Computed values

When rhombohedral RaVF$_{6}$ (No. 166) is calculated with GGA-PBEsol, the net spin moment is 0.12 Bohr magnetons per atom.
When tetragonal InFeIr$_{2}$ (No. 123) (P4/mmm ordering, 67% unlike pairs) is calculated with r²SCAN, the net spin moment is 1.10 Bohr magnetons per atom.
We ran LDA (VWN)+U on orthorhombic CrSCl (No. 59) and found that its net spin moment is 1.00 Bohr magnetons per atom.
When trigonal Cr$_{2}$PdTe$_{6}$ (No. 162) is calculated with rev-vdW-DF2, the net spin moment is 0.56 Bohr magnetons per atom.